Computed values

- clean Si(100)-p(2×2) (buckled dimers) + 10.2 Cl/nm², one impact of a neutral 25 eV H atom, normal incidence, aimed 0.1 Å from the highest Si atom, on a line passing 1.85 Å from an Cl 1.0 Å above the top and 0.10 Å from an Si at the top, slab at 0 K: r2SCAN molecular dynamics (remark: not checked against measurements; the pseudopotentials make the closest collision's repulsion too low; one trajectory, not a mean) kinetic energy of the reflected H 22.01 eV, share of its energy that the reflected H keeps 88.1 %, exit angle of the reflected H (from the normal) 24 degrees, scattering angle of the reflected H (from its incident direction) 156 degrees